DFT results

r2SCAN meta-GGA predicts that La4Ti5Te3O24 [P1] has an electron density-of-states effective mass of 7.3 m_e, an effective density of states at the conduction band edge at room temperature of 5e+20 cm^-3, a ΔE to next CB of 0.05 eV, a m_h* of 7.9 m_e, a hole DOS effective mass of 8.1 m_e and a valence band effective density of states N_v at room temperature of 5.7e+20 cm^-3.
r2SCAN+rVV10 gives RbTmSnI6 [P312] an electron density-of-states effective mass of 2.6 m_e, an effective density of states at the conduction band edge at room temperature of 1.1e+20 cm^-3, a ΔE to next CB of 0.16 eV, a m_h* of 4.6 m_e, a hole DOS effective mass of 5.7 m_e and a valence band effective density of states N_v at room temperature of 3.4e+20 cm^-3.
r2SCAN+rVV10 predicts that Rb2AsBr5 [I4mm] has an electron density-of-states effective mass of 1.7 m_e, an effective density of states at the conduction band edge at room temperature of 5.7e+19 cm^-3, a ΔE to next CB of 0.86 eV, a m_h* of 2.1 m_e, a hole DOS effective mass of 5.5 m_e and a valence band effective density of states N_v at room temperature of 3.2e+20 cm^-3.
r2SCAN+rVV10 predicts that KInAl2Cl8 [R-3] has an electron density-of-states effective mass of 0.78 m_e, an effective density of states at the conduction band edge at room temperature of 1.7e+19 cm^-3, a ΔE to next CB of 0.68 eV, a m_h* of 11 m_e, a hole DOS effective mass of 16 m_e and a valence band effective density of states N_v at room temperature of 1.6e+21 cm^-3.
r2SCAN meta-GGA gives Ba2CdPoO6 [Fm-3m] an electron density-of-states effective mass of 0.18 m_e, an effective density of states at the conduction band edge at room temperature of 1.8e+18 cm^-3, a ΔE to next CB of 5.00 eV, a m_h* of 0.84 m_e, a hole DOS effective mass of 5.7 m_e and a valence band effective density of states N_v at room temperature of 3.4e+20 cm^-3.
r2SCAN+rVV10 gives ordered K0.25Na0.75Cl [Cmmm] an electron density-of-states effective mass of 0.42 m_e, an effective density of states at the conduction band edge at room temperature of 6.8e+18 cm^-3, a ΔE to next CB of 1.82 eV, a m_h* of 3.6 m_e, a hole DOS effective mass of 4.9 m_e and a valence band effective density of states N_v at room temperature of 2.7e+20 cm^-3.
r2SCAN+rVV10 gives Rb2Y2PaSe6 [C2/m] an electron density-of-states effective mass of 2.7 m_e, an effective density of states at the conduction band edge at room temperature of 1.1e+20 cm^-3, an energy difference from the first conduction band to the next with the same spin of 0.00 eV, a ΔE from CBM to opposite-spin CBM of 0.10 eV, a hole DOS effective mass of 14 m_e and a valence band effective density of states N_v at room temperature of 1.3e+21 cm^-3.
r2SCAN+rVV10 predicts that K2CrS3 [C2/c] has an electron density-of-states effective mass of 1.9 m_e, an effective density of states at the conduction band edge at room temperature of 6.7e+19 cm^-3, an energy difference from the first conduction band to the next with the same spin of 0.00 eV, a ΔE from CBM to opposite-spin CBM of 1.09 eV, a m_h* of 2.8 m_e and a hole DOS effective mass of 6.6 m_e.
r2SCAN meta-GGA gives Ca2RhSbO6 [P21/c] an electron density-of-states effective mass of 3.9 m_e, an effective density of states at the conduction band edge at room temperature of 1.9e+20 cm^-3, a ΔE to next CB of 0.00 eV, a m_h* of 2.1 m_e, a hole DOS effective mass of 4.3 m_e and a valence band effective density of states N_v at room temperature of 2.2e+20 cm^-3.
r2SCAN+U predicts that Ac3FeGa2O9 [P-3m1] has an electron density-of-states effective mass of 7.1 m_e, an effective density of states at the conduction band edge at room temperature of 4.7e+20 cm^-3, an energy difference from the first conduction band to the next with the same spin of 0.04 eV, a m_h* of 1.1 m_e, a hole DOS effective mass of 2.3 m_e and a valence band effective density of states N_v at room temperature of 8.6e+19 cm^-3.
r2SCAN meta-GGA gives Y2(CN2)NCl [Cmmm] an electron density-of-states effective mass of 0.80 m_e, an effective density of states at the conduction band edge at room temperature of 1.8e+19 cm^-3, a ΔE to next CB of 0.78 eV, a m_h* of 1.4 m_e, a hole DOS effective mass of 1.8 m_e and a valence band effective density of states N_v at room temperature of 6.2e+19 cm^-3.
r2SCAN+rVV10 gives AgHgSI [P212121] an electron density-of-states effective mass of 0.30 m_e, an effective density of states at the conduction band edge at room temperature of 4.1e+18 cm^-3, a ΔE to next CB of 1.02 eV, a m_h* of 1.9 m_e, a hole DOS effective mass of 4.1 m_e and a valence band effective density of states N_v at room temperature of 2.1e+20 cm^-3.
r2SCAN+rVV10 predicts that CuPO4 [Cc] has an electron density-of-states effective mass of 6.7 m_e, an effective density of states at the conduction band edge at room temperature of 4.4e+20 cm^-3, a ΔE to next CB of 0.19 eV, a m_h* of 3.3 m_e, a hole DOS effective mass of 4.7 m_e and a valence band effective density of states N_v at room temperature of 2.6e+20 cm^-3.
r2SCAN+rVV10 predicts that C7H4F2O2 [P21/c] has an electron density-of-states effective mass of 4.0 m_e, an effective density of states at the conduction band edge at room temperature of 2e+20 cm^-3, a ΔE to next CB of 0.00 eV, a m_h* of 4.9 m_e, a hole DOS effective mass of 9.3 m_e and a valence band effective density of states N_v at room temperature of 7.1e+20 cm^-3.
r2SCAN+rVV10 predicts that TaF5 [C2/m] has an electron density-of-states effective mass of 5.6 m_e, an effective density of states at the conduction band edge at room temperature of 3.3e+20 cm^-3, a ΔE to next CB of 0.32 eV, a m_h* of 26 m_e, a hole DOS effective mass of 30 m_e and a valence band effective density of states N_v at room temperature of 4.1e+21 cm^-3.
r2SCAN meta-GGA gives LiCa2SiN3 [P21/c] an electron density-of-states effective mass of 3.2 m_e, an effective density of states at the conduction band edge at room temperature of 1.4e+20 cm^-3, a ΔE to next CB of 0.14 eV, a m_h* of 4.6 m_e, a hole DOS effective mass of 9.3 m_e and a valence band effective density of states N_v at room temperature of 7.1e+20 cm^-3.